Computed values

elementary step SiH₄* → SiH₃* + H* on Mo₃Si(110) (Si termination) with N(CH₃)₂ pre-adsorbed at 3.7 per nm², simulation cell of 1.35 nm² in the surface plane
functional: r²SCAN+rVV10//rev-vdW-DF2
remark: not checked against measurements; the layer rearranges into a higher form than its reference, and a lower one may exist; the search may have missed a lower arrangement of the layer
energy of reaction with all species adsorbed separately: 0.30 eV

reaction CO* → C* + O* on Al/Cu-terminated η2-CuAl(001) (axes b < c < a)
functional: optB88-vdW//rev-vdW-DF2
remark: not checked against measurements
energy of reaction with all species adsorbed separately: -1.06 eV

the reaction Al(N(CH3)2)2Br* → Al(N(CH3)2)2* + Br* on Al-terminated D023-ZrAl3(110)
functional: r²SCAN+rVV10//rev-vdW-DF2
remark: this method puts whole depositions too far uphill
energy of reaction with all species adsorbed separately: 0.06 eV

the reaction Co(CH2CHCH2)(CO)3* → Co(CO)3* + CH2CHCH2* on Co/Si-terminated CoSi2(110)
functional: r²SCAN+rVV10//rev-vdW-DF2
remark: this method puts whole depositions too far uphill; an adsorbed state has a lower form, perhaps behind a barrier
energy of reaction with all species adsorbed separately: -3.02 eV

the reaction CHC* → CH* + C* on Si/Ti-terminated Ti5Si3(0001)
functional: RPBE//rev-vdW-DF2
remark: not checked against measurements; the program warned about an electronic state; an adsorbed atom has sunk below the surface
energy of reaction with all species adsorbed separately: -1.68 eV

α-cristobalite SiO₂(101) functionalized with 4.9 NH₂ groups per square nanometer, reaction N-H* + MgCp2 → N-Mg(C5H5)* + CpH (first ligand exchange), periodic cell with a 1.63 nm² cross section
functional: rev-vdW-DF2//r²SCAN+rVV10
remark: not checked against measurements; the surface is metastable, as it has a lower form
ΔE from infinitely separated reactants to infinitely separated products: -0.23 eV
reaction energy ΔEr before product desorption, referenced to the separated reactants: -0.46 eV
energy of desorption of the volatile reaction product: 0.22 eV

the reaction SiH3Cl* → SiH3* + Cl* on Ru/Si-terminated CsCl-type RuSi(110) precovered with 7.2 Cl per nm², 0.97 nm² cell
functional: rev-vdW-DF2
remark: not checked against measurements; the layer rearranges into a higher form than its reference, and a lower one may exist
energy of reaction with all species adsorbed separately: 0.42 eV

Ge(100)-(2×1) slab fully I-capped at the dimers, one I per dimer atom, etch step (*Ge)2(*GeI)GeI + Br(g) → (*Ge)2GeIBr + *GeI• (Br• breaking the Ge-Ge dimer bond), lateral cell area of 1.28 nm²
functional: rev-vdW-DF2//r²SCAN+rVV10
remark: not checked against measurements; a ligand bridges two atoms, which the equation doesn't show; its electronic state is in doubt; without the halogen atom's spin-orbit coupling
reaction energy from the separated reactants to the product: -0.88 eV

dissociation of adsorbed CH₃OH into adsorbed CH₂OH and H on I-precovered Mo(110) (6.2 I atoms per nm²), simulation cell of 1.12 nm² in the surface plane
functional: rev-vdW-DF2
remark: not checked against measurements
energy of reaction with all species adsorbed separately: 0.09 eV

elementary step CF₃CCHC(CF₂)O* → CF₂CCHC(CF₂)O* + F* on the Al/Cu-terminated θ-CuAl₂(101) surface
functional: rev-vdW-DF2
remark: not checked against measurements
energy of reaction with all species adsorbed separately: -1.23 eV

CH₃CH₂OH* → CH₃CH₂O* + H* on Rh(111) at a MeCp precoverage of 1.9 nm⁻², simulation cell of 1.57 nm² in the surface plane
functional: rev-vdW-DF2
remark: not checked against measurements
energy of reaction with all species adsorbed separately: -0.16 eV

glassy GeO₂, reaction Ge-O + HBr → Ge-Br + H-O of one molecule with one Ge-O bond, attack at the Ge of one GeO4 unit, 1.74 Å bond taken as typical, leaving O shared by 2 Ge with a bridging angle of 127°
functional: PBE0-D3(BJ) on r²SCAN+rVV10 geometries
remark: the same calculation in r2SCAN+rVV10 missed its lab check on reaction energies; a learned potential made the glass; the attacked bond doesn't fully break
ΔrE relative to the infinitely separated molecule and glass, negative if exoergic: 0.39 eV

*CH₃C(CH₃)O + *O → *CH₃C(CH₂)O + *OH on W(110)
functional: optB88-vdW//rev-vdW-DF2
remark: not checked against measurements
energy of reaction with all species adsorbed separately: 0.67 eV

HCHO(ads) → CH₂(ads) + O(ads) on Ru(0001) at a CO precoverage of 9.8 nm⁻², simulation cell of 1.02 nm² in the surface plane
functional: optB88-vdW//rev-vdW-DF2
remark: not checked against measurements
energy of reaction with all species adsorbed separately: -0.64 eV

elementary step Co(CH₃C(O)CHC(CH₂)O)(acac)2* -> Co(acac)2* + CH₃C(O)CHC(CH₂)O* over Co(0001), acac: acetylacetonate
functional: r²SCAN+rVV10//rev-vdW-DF2
remark: this method puts whole depositions too far uphill; its magnetic state may differ from rev-vdW-DF2's
energy of reaction with all species adsorbed separately: 0.22 eV

monoclinic HfO₂(1̄11) hydroxylated to 2.3 terminal OH/nm² and 2.3 bridging OH/nm², reaction O-H* + SiH2(NHtBu)2 → O-SiH2(NHtBu)* + tBuNH2 (first ligand exchange), periodic cell with a 1.31 nm² cross section
functional: RPBE//r²SCAN+rVV10
remark: not checked against measurements
ΔE from infinitely separated reactants to infinitely separated products: 0.38 eV
E(separated products) − E(separated reactants) at the best site found: -0.31 eV
reaction energy ΔEr before product desorption, referenced to the separated reactants: 0.47 eV
energy of desorption of the volatile reaction product: -0.09 eV

Si₅₂N₅₆H₁₆ model of Si-rich a-SiN:H with 13% hydrogen content, reaction Si-H + HBr → Si-Br + H2 of one molecule with one Si-H bond, one representative bond, length 1.49 Å, reacting Si center with 2 H and 2 N neighbors, departing H with 1 Si
functional: PBE0-D3(BJ) on r²SCAN+rVV10 geometries
remark: the same calculation in r2SCAN+rVV10 missed its lab check on reaction energies; the glass is a bond-switching model
ΔE_rxn (vs. free molecule + empty glass, by-product removed to the gas phase, negative = favourable): -0.60 eV

a-Si₃N₄ with 4.3 NH₂/nm² and 4.3 NH/nm², etch step (*N)2(*NH)Si(NH2) + HCl(g) → (*N)2SiCl(NH2)···*NH2 (HCl adding across the Si-N back bond (to *NH)), at the Si initially bound to N at 1.71, 1.71, 1.81 and 1.85 Å, lateral cell area 1.16 nm²
functional: r²SCAN+rVV10
remark: not checked against measurements; its edge-sharing tetrahedra may be unusually reactive; one patch of a glass that a learned potential made; one site of one small amorphous model; other bonds change too; the surface is metastable, as it has a lower form
reaction energy from separated reactants to product: -2.39 eV

elementary step *CH₃CH(CH₃)NCCH₃ → *CH₃CH(CH₃)NCCH₂ + *H on the Ni/Si-terminated (010) facet of NiSi in the cell setting with b < a < c
functional: rev-vdW-DF2
remark: not checked against measurements
energy of reaction with all species adsorbed separately: 0.05 eV

the reaction Ir(C2H4)(Cp)* → Ir(C2H4)* + (Cp)* on Ir(100)
functional: rev-vdW-DF2
remark: this method puts whole depositions too far uphill; an adsorbate's ring lies on the surface, and has nearly left its metal
energy of reaction with all species adsorbed separately: -0.70 eV

surface reaction NH(a) → H(a) + N(a) on Si-terminated HfSi(210), indexed with b < c < a
functional: optB88-vdW//rev-vdW-DF2
remark: not checked against measurements
energy of reaction with all species adsorbed separately: 0.36 eV

the reaction H2* → 2 H* on Si-terminated tetragonal WSi2(112) precovered with 4.8 CH per nm², 1.24 nm² cell
functional: r²SCAN+rVV10//rev-vdW-DF2
remark: not checked against measurements; the surface itself rearranges
energy of reaction with all species adsorbed separately: -1.53 eV

glassy Na₂Si₂O₅, reaction Na-O + NH3 → Na-NH2 + H-O of one molecule with one Na-O bond, reacting bond 2.2 Å long, chosen for low transition-state and product energies, attacked atom Na bonded to 3 O, leaving atom O bonded to 1 Si and 2 Na, angles 87° and 145° to the bond
functional: r²SCAN+rVV10
remark: this method missed its lab check on reaction energies; a learned potential made the glass; other bonds change too; the search is unsure in glasses with a metal; includes a lasting rearrangement of the glass
ΔrE relative to the infinitely separated molecule and glass, negative if exoergic: 0.24 eV

reaction SiHCl3* → SiHCl2* + Cl* on Si-terminated IrSi(011) (axes b < a < c) precovered with 2.5 CH2CHCH2 per nm², simulation cell of 1.57 nm² in the surface plane
functional: rev-vdW-DF2
remark: not checked against measurements
energy of reaction with all species adsorbed separately: -0.98 eV

amorphous sp²-bonded BN, reaction B-N + H2S → B-SH + H-N of one molecule with one B-N bond, mean over 3 typical bonds
functional: r²SCAN on r²SCAN+rVV10 geometries
remark: the same calculation in r2SCAN+rVV10 missed its lab check on reaction energies; the glass is a bond-switching model; at some sites the attacked bond doesn't fully break
ΔrE relative to the infinitely separated molecule and glass, negative if exoergic: 1.09 eV

SiH₂I₂(ads) → SiHI₂(ads) + H(ads) on iPr-dad-precovered (0.6 nm⁻²) Co/Si-terminated CoSi(100), 1.56 nm² cell, iPr-dad: 1,4-diisopropyl-1,4-diazabutadiene
functional: r²SCAN+rVV10//rev-vdW-DF2
remark: not checked against measurements; an adsorbed state may be short-lived; it may split as it lands; the slab's lower magnetic state isn't used
energy of reaction with all species adsorbed separately: -0.31 eV

the reaction AlH(dmap)* → Al(dmap)* + H* on Al-terminated NiAl(100), dmap: 1-dimethylamino-2-propoxide
functional: optB88-vdW//rev-vdW-DF2
remark: this method puts whole depositions too far uphill
energy of reaction with all species adsorbed separately: -0.04 eV

breakdown of Al(C₂H₅)Cl already adsorbed on Al/Ru-terminated RuAl(110) into AlCl* and C₂H₅*
functional: RPBE//rev-vdW-DF2
remark: this method puts whole depositions too far uphill
energy of reaction with all species adsorbed separately: -0.15 eV

BPSG dielectric containing three boron and two phosphorus atoms per 14 silicon atoms (represented by Si₂₈B₆P₄O₇₅), reaction P-O + CH3OH → P-OCH3 + H-O of one molecule with one P-O bond, for cleavage of an individual 1.56 Å P–O bond chosen for a low-lying transition state, target P bearing 4 O, departing O shared by 1 P and 1 Si, bridging angle 147°
functional: PBE0-D3(BJ) on r²SCAN+rVV10 geometries
remark: the same calculation in r2SCAN+rVV10 missed its lab check on reaction energies; the glass is a bond-switching model
ΔrE relative to the infinitely separated molecule and glass, negative if exoergic: -0.59 eV

the reaction CF2* → CF* + F* on Pt(111)
functional: r²SCAN+rVV10//rev-vdW-DF2
remark: not checked against measurements
energy of reaction with all species adsorbed separately: -0.07 eV

reaction MoH2Cp2* + H* → MoHCp2* + H2* on Mo/Si-terminated tetragonal MoSi2(110)
functional: rev-vdW-DF2
remark: this method puts whole depositions too far uphill
energy of reaction with all species adsorbed separately: 0.19 eV

OH-terminated β-Ga₂O₃(010) with 5.8 terminal OH/nm² plus 5.8 bridging OH/nm², reaction O-H* + O-Ga(OH)2* → (O)2Ga(OH)* + H2O (condensation; following O-H* + GaMe3 → O-GaMe2* + CH4 and then O-GaMe2* + H2O → O-GaMe(OH)* + CH4 and then O-GaMe(OH)* + H2O → O-Ga(OH)2* + CH4; the grafted Ga is bonded to one O and one OH of the surface), 1.37 nm² slab cell
functional: r²SCAN+rVV10
remark: not checked against measurements; may be largely strain
reaction energy to the separated products: 1.77 eV
reaction energy to the adsorbed products, before desorption: 0.41 eV
desorption energy of the volatile product: 1.36 eV